{"compound": "orthorhombic intermetallic Sr3In2Sn", "space_group": "Cmmm, no. 65", "method": "DFT-r2SCAN", "bare Drude plasma energy [eV]": 3.79, "smallest eigenvalue of the unscreened plasma frequency tensor [eV]": 2.47, "lowest plasmon excitation energy [eV]": 10.62, "Q_LSP (−ε′/ε″) at 633 nm": 0.83, "absorptance averaged over the solar spectrum in the opaque limit [%]": 35, "luminous transmittance T_lum for a 10 nm thin film [%]": 40}
{"compound": "Ba2Pd2Au", "space_group": "C2/m", "method": "DFT-r2SCAN", "NN Pd–Pd separation [Å]": 2.64, "shortest Pd–Au distance [Å]": 2.71, "shortest Ba–Pd distance [Å]": 3.27, "shortest Ba–Au distance [Å]": 3.36}